crystal & space group & system & method & remark & E_surf [J m⁻²] \\
\hline
O3Sr & #41 & (010)-oriented surface & r2SCAN+rVV10 & - & 0.7 \\
Zr2Fe3Si & P63/mmc & (11-23) surface & r2SCAN & - & 2.4 \\
Ga3Rh2Sr & #63 & (100)-oriented surface & r2SCAN & - & 1.1 \\
B20 cobalt monosilicide & #198 & (201)-oriented surface, spin-restricted & r2SCAN & - & 2.2 \\
cinnabar (mercury sulfide) & #154 & (10-10)-oriented surface & r2SCAN+rVV10 & - & 0.3 \\
AsNiO3 & #1 & (11-1)-oriented surface & r2SCAN+U & may be polar & 0.9 \\
AlCaPt & #62 & (101)-oriented surface & r2SCAN & - & 0.8 \\
FeSn2 & I4/mcm & (110) surface & r2SCAN & - & 0.8 \\
AsCd2Ge2P3 & #5 & (10-1)-oriented surface & r2SCAN & - & 0.8 \\
Sr2CaLa2Zr3O12 & P1 & (010) surface & r2SCAN & - & 1.2 \\
In4Se8Sn & #81 & (001)-oriented surface & r2SCAN+rVV10 & - & 0.6 \\
Ag5Al2Mg & #71 & (103)-oriented surface & r2SCAN & - & 0.7 \\